Computed values

## Au2PTe3I2 (Pm, monoclinic), selenium substitutional on tellurium (Se(Te)) (site 3 of 3), (001) biaxial strain ε∥ = -1% (ordered-cell indexing), 8.33% Se
DFT-PBE results
unit cell dimension a: 4.537 Å
b-axis length: 4.027 Å
lattice parameter c: 13.20 Å
mean distance between the dopant and its 3 nearest neighbours: 2.580 Å
relative change in volume per atom: -0.828 %

## SnGe2SiO8 (Pm, monoclinic)
DFT-PBE results
V/N: 10 Å³/atom